Calculated properties

Task: estimate the PBEsol result for the band of the symmetric C-H stretch of CH2 bonded to C and Zn (one mode per cell) at the reacting site after the step O-SiMe3* + ZnEt2 → O-ZnEt* + SiMe3Et (earlier: SiMe3(NMe2) binds at O-H and loses NMe2 as HNMe2) on OH-terminated α-cristobalite SiO2(101) with 4.9 single Si-OH groups per nm² (1.6 nm² cell) (remark: such values missed their lab check in r2SCAN+rVV10; the product may have lower forms).
Answer: harmonic wavenumber 2925 cm-1